DFT results

gas-phase formation of SnBrCl and HCl from SnCl₂ and HBr by protonolysis
functional: transition-state theory with Eckart tunneling on PBE0-D3(BJ)//ωB97X-D3(BJ)
remark: the same calculation in ωB97M-V missed its lab check on rates; overstated, as the saddle lies below the reactants
log10(k∞/cm³ molecule⁻¹ s⁻¹) at 100 °C: -9.8
log10(k∞/cm³ molecule⁻¹ s⁻¹) at 200 °C: -10.3
log10(k∞/cm³ molecule⁻¹ s⁻¹) at 300 °C: -10.7
log10(k∞/cm³ molecule⁻¹ s⁻¹) at 400 °C: -11.0

gas-phase ligand exchange Ru(acac)2(CO)2 + AlCl3 → Ru(acac)Cl(CO)2 + Al(acac)Cl2, acac: acetylacetonate
functional: transition-state theory with Eckart tunneling on ωB97M-V//ωB97X-D3(BJ) (ωB97X-V for some structures)
remark: not checked against measurements; in ωB97M-V at 300 °C it's limited by collisions, so only an upper bound; overstated, as the saddle lies below the reactants
log10(k∞/cm³ molecule⁻¹ s⁻¹) at 100 °C: -9.6
log10(k∞/cm³ molecule⁻¹ s⁻¹) at 200 °C: -9.6
log10(k∞/cm³ molecule⁻¹ s⁻¹) at 300 °C: -9.6
log10(k∞/cm³ molecule⁻¹ s⁻¹) at 400 °C: -9.5